Simulation summary

Task: estimate the LDA result for monoclinic ZrSnSe4 (#10) (lattice fixed to that of TiSnSe4).
Answer: density of states within about 0.2 eV of the Fermi level 0.261 states/eV per atom

Q: What does GFN1-xTB (tight binding) give for monoclinic WMoS4 (#6) (-1.2% isotropic strain within the (001) plane)?
A: The density of states within about 0.4 eV of the Fermi level is 0.318 states/eV per atom.

Q: What does PW91+SOC give for hexagonal HfWN2 (#187)?
A: The density of states within about 0.2 eV of the Fermi level is 0.355 states/eV per atom and the mean Fermi velocity is 2.637 10⁵ m/s.

Q: What does Tersoff (force field) give for rhombohedral SiGe (#166) (-0.75% isotropic strain within the (0001) plane)?
A: The energy relative to the unstrained cell is 1.515 meV/atom and the mean in-plane stress, positive in tension is -1.536 GPa.